| formula | symmetry | functional | lowest optical phonon frequency ω_opt(Γ) in r2SCAN (< 0 if imaginary) [1/cm] | highest zone-centre mode frequency from r²SCAN, neglecting LO–TO splitting [1/cm] | r2SCAN frequency of the softest cell-doubling mode (imaginary shown as negative) [1/cm] | r2SCAN most negative phonon frequency (0 if no imaginary modes) [1/cm] | highest r2SCAN phonon frequency [1/cm] | average phonon frequency ⟨ω⟩ calculated with r2SCAN [1/cm] |
|---|---|---|---|---|---|---|---|---|
| rhombohedral IrSc6O12 | #148 | harmonic phonons (r²SCAN, with PBEsol+U's Born charges) | 144 | 757 | 63 | 0 | 760 | 374 |